| formula | case | method | remark | equilibrium trap charge state with the Fermi level at E_v of Al0.25Ga0.75N [e] | stable defect charge state at E_F = E_C of Al0.25Ga0.75N [e] |
|---|---|---|---|---|---|
| Se_N substitutional at an N dangling-bond site with two Si and one Ga neighbour, near a Si3N4/polar-face Al0.25Ga0.75N interface | 1.3 Å into the amorphous Si3N4 from interface 1, the metal face, (0001), of Al0.25Ga0.75N against Si3N4 | HSE06 hybrid DFT | one site in one model; shallow levels aren't counted; the defect moves or rebonds away from this site | 2 | 0.00 |